Crystal; Symmetry; Theory; Remark; Cell volume per atom [Å3/atom]
ordered K0.5Rb0.5IBr0.5Cl0.5; P1; PBEsol; -; 40.3
Zn3N2; C2/m; r²SCAN+D4; -; 10.8
In3Al2As3P2; R3m; PET-OMat-S+D3(BJ) (machine-learned potential); -; 25.0
BaNi2P2; I4/mmm; HSE12; doubtful: it relaxed to a cell whose proportions differ from the given one's by over 8%; 18.5